Calculated properties

PBEsol + non-self-consistent spin-orbit coupling on rescaled r²SCAN geometries run on tantalum (Ta) (Im-3m, cubic), suspended (110)-oriented film, 1.17 nm in thickness,, 5 atomic layers, with 6.5 N atoms/nm² adsorbed in an ordered layer on the top face, 300 K, current along [1-1-1] (remark: not checked against measurements) finished: ballistic Landauer conductance per unit width at μ − EF = -0.2 eV = 15.8 G₀/nm, ballistic Landauer conductance per unit width at μ − EF = -0.1 eV = 15.6 G₀/nm, ballistic Landauer conductance per unit width at μ − EF = +0.1 eV = 14.5 G₀/nm, ballistic Landauer conductance per unit width at μ − EF = +0.2 eV = 14.0 G₀/nm
PBEsol on rescaled r²SCAN geometries run on osmium (Os) (P6_3/mmc, hexagonal), suspended (0001)-oriented film, 4.97 nm in thickness,, 23 atomic layers, 300 K, current along [1-100] (remark: not checked against measurements) finished: ballistic conductance normalised to width = 76.7 G₀/nm, G_ballistic/A = 1.20 ×10¹⁵ S/m², (G_bal/A)/(G_bal/A)_bulk = 1.06, ratio of electrical conductivity to that of the bulk for a common constant relaxation time = 0.984
PBEsol on rescaled r²SCAN geometries run on rhodium (Rh) (Fm-3m, cubic), suspended (100)-oriented film, 3.04 nm in thickness,, 16 atomic layers, 300 K, current along [011] (remark: not checked against measurements) finished: ballistic conductance normalised to width = 72.1 G₀/nm, G_ballistic/A = 1.85 ×10¹⁵ S/m², (G_bal/A)/(G_bal/A)_bulk = 0.795, ratio of electrical conductivity to that of the bulk for a common constant relaxation time = 0.640
RPBE on rescaled r²SCAN geometries run on tungsten (W) (Im-3m, cubic), suspended (110)-oriented film, 0.67 nm in thickness,, 3 atomic layers, with 7 Cl atoms/nm² adsorbed in an ordered layer on the top face, 300 K, current along [1-1-1] (remark: not checked against measurements; the adsorbed atoms are so close that they probably repel and overlap) finished: ballistic Landauer conductance per unit width at μ − EF = -0.2 eV = 8.91 G₀/nm, ballistic Landauer conductance per unit width at μ − EF = -0.1 eV = 8.47 G₀/nm, ballistic Landauer conductance per unit width at μ − EF = +0.1 eV = 9.16 G₀/nm, ballistic Landauer conductance per unit width at μ − EF = +0.2 eV = 8.56 G₀/nm
PBEsol + non-self-consistent spin-orbit coupling on rescaled r²SCAN geometries run on RhSi (Pnma), free-standing 0.32 nm thick (001) film, 4 atomic layers, both faces Si-terminated and cut 0.93 Å above the next Rh layer, 300 K, current along [010] (remark: not checked against measurements; the relaxation wasn't fully converged; functionals differ widely on its moments) finished: ballistic conductance normalised to width = 5.31 G₀/nm, G_ballistic/A = 1.30 ×10¹⁵ S/m², (G_bal/A)/(G_bal/A)_bulk = 3.46, ratio of electrical conductivity to that of the bulk for a common constant relaxation time = 2.18
PBEsol on rescaled r²SCAN geometries run on Mo3Al (Pm-3n), free-standing 0.68 nm thick (100) film, 5 atomic layers, both faces Al/Mo-terminated, 300 K, current along the more conductive in-plane <100> axis (remark: not checked against measurements; functionals differ widely on its moments) finished: ballistic conductance normalised to width = 7.38 G₀/nm, G_ballistic/A = 0.846 ×10¹⁵ S/m², (G_bal/A)/(G_bal/A)_bulk = 1.52, ratio of electrical conductivity to that of the bulk for a common constant relaxation time = 1.62
PBEsol on rescaled r²SCAN geometries run on molybdenum (Mo) (Im-3m, cubic), suspended (100)-oriented film, 1.1 nm in thickness,, 7 atomic layers, with 10.1 F atoms/nm² adsorbed in an ordered layer on the top face, 300 K, current along [011] (remark: not checked against measurements) finished: ballistic Landauer conductance per unit width at μ − EF = -0.2 eV = 12.4 G₀/nm, ballistic Landauer conductance per unit width at μ − EF = -0.1 eV = 12.1 G₀/nm, ballistic Landauer conductance per unit width at μ − EF = +0.1 eV = 12.5 G₀/nm, ballistic Landauer conductance per unit width at μ − EF = +0.2 eV = 12.7 G₀/nm
PBEsol + non-self-consistent spin-orbit coupling on rescaled r²SCAN geometries run on gold (Au) (Fm-3m, cubic), suspended (100)-oriented film, 3.1 nm in thickness,, 15 atomic layers, 300 K, current along [011] (remark: not checked against measurements) finished: ballistic Landauer conductance per unit width at μ − EF = -0.2 eV = 33.8 G₀/nm, ballistic Landauer conductance per unit width at μ − EF = -0.1 eV = 34.1 G₀/nm, ballistic Landauer conductance per unit width at μ − EF = +0.1 eV = 35.5 G₀/nm, ballistic Landauer conductance per unit width at μ − EF = +0.2 eV = 36.4 G₀/nm
PBEsol on rescaled r²SCAN geometries run on copper (Cu) (Fm-3m, cubic), suspended (100)-oriented film, 1.07 nm in thickness,, 6 atomic layers, with 7.8 F atoms/nm² adsorbed in an ordered layer on the top face, 300 K, current along [001] (remark: not checked against measurements) finished: ballistic Landauer conductance per unit width at μ − EF = -0.2 eV = 9.87 G₀/nm, ballistic Landauer conductance per unit width at μ − EF = -0.1 eV = 8.36 G₀/nm, ballistic Landauer conductance per unit width at μ − EF = +0.1 eV = 9.11 G₀/nm, ballistic Landauer conductance per unit width at μ − EF = +0.2 eV = 11.4 G₀/nm
r²SCAN on rescaled PBEsol geometries run on cobalt (Co) (P6_3/mmc, hexagonal), suspended (0001)-oriented film, 1.39 nm in thickness,, 7 atomic layers, 300 K, current along [11-20] (remark: not checked against measurements) finished: ballistic Landauer conductance per unit width at μ − EF = -0.2 eV = 17.5 G₀/nm, ballistic Landauer conductance per unit width at μ − EF = -0.1 eV = 18.9 G₀/nm, ballistic Landauer conductance per unit width at μ − EF = +0.1 eV = 20.7 G₀/nm, ballistic Landauer conductance per unit width at μ − EF = +0.2 eV = 20.0 G₀/nm
PBEsol + non-self-consistent spin-orbit coupling on rescaled r²SCAN geometries run on IrAl (Pm-3m), free-standing 0.75 nm thick (100) film, 5 atomic layers, both faces Al-terminated, 300 K, current along [010] (remark: not checked against measurements; run without spin, though it may be magnetic) finished: ballistic conductance normalised to width = 6.75 G₀/nm, G_ballistic/A = 0.700 ×10¹⁵ S/m², (G_bal/A)/(G_bal/A)_bulk = 2.15, ratio of electrical conductivity to that of the bulk for a common constant relaxation time = 1.11
RPBE on rescaled r²SCAN geometries run on iridium (Ir) (Fm-3m, cubic), suspended (111)-oriented film, 4 nm in thickness,, 18 atomic layers, 300 K, current along [1-21] (remark: not checked against measurements; a lower magnetic state may have been missed) finished: ballistic Landauer conductance per unit width at μ − EF = -0.2 eV = 86.4 G₀/nm, ballistic Landauer conductance per unit width at μ − EF = -0.1 eV = 86.4 G₀/nm, ballistic Landauer conductance per unit width at μ − EF = +0.1 eV = 84.8 G₀/nm, ballistic Landauer conductance per unit width at μ − EF = +0.2 eV = 86.1 G₀/nm
PBEsol + non-self-consistent spin-orbit coupling run on Pt (Fm-3m), free-standing 3.05 nm thick (110) film, 22 atomic layers, 300 K, current along [1-10] (remark: not checked against measurements) finished: ballistic conductance normalised to width = 55.6 G₀/nm, G_ballistic/A = 1.41 ×10¹⁵ S/m², (G_bal/A)/(G_bal/A)_bulk = 0.803, ratio of electrical conductivity to that of the bulk for a common constant relaxation time = 0.627
r2SCAN run on tantalum nitride (TaN) (P-6m2, hexagonal), suspended (0001)-oriented film, 1.3 nm in thickness,, 9 atomic layers, both faces Ta-terminated, 300 K, current along [1-100] (remark: not checked against measurements; magnetic here, unlike the bulk, perhaps spuriously; functionals differ widely on its moments; another spin state competes) finished: ballistic conductance normalised to width = 6.25 G₀/nm, G_ballistic/A = 0.373 ×10¹⁵ S/m², (G_bal/A)/(G_bal/A)_bulk = 10.4, ratio of electrical conductivity to that of the bulk for a common constant relaxation time = 10.4, ratio of majority-spin to total ballistic conductance = 19 %
RPBE on rescaled r²SCAN geometries run on Al3Sc (Pm-3m), free-standing 3.07 nm thick (111) film, 13 atomic layers, with 3.5 N atoms/nm² adsorbed in an ordered layer on the top face, 300 K, current along [1-21] (remark: not checked against measurements) finished: ballistic Landauer conductance per unit width at μ − EF = -0.2 eV = 14.4 G₀/nm, ballistic Landauer conductance per unit width at μ − EF = -0.1 eV = 13.7 G₀/nm, ballistic Landauer conductance per unit width at μ − EF = +0.1 eV = 13.3 G₀/nm, ballistic Landauer conductance per unit width at μ − EF = +0.2 eV = 13.4 G₀/nm
PBEsol on rescaled r²SCAN geometries run on Ru (P63/mmc), free-standing 1.71 nm thick (0001) film, 8 atomic layers, with 7.9 H atoms/nm² adsorbed in an ordered layer on the top face, 300 K, current along [1-100] (remark: not checked against measurements) finished: ballistic Landauer conductance per unit width at μ − EF = -0.2 eV = 31.0 G₀/nm, ballistic Landauer conductance per unit width at μ − EF = -0.1 eV = 31.4 G₀/nm, ballistic Landauer conductance per unit width at μ − EF = +0.1 eV = 31.2 G₀/nm, ballistic Landauer conductance per unit width at μ − EF = +0.2 eV = 32.8 G₀/nm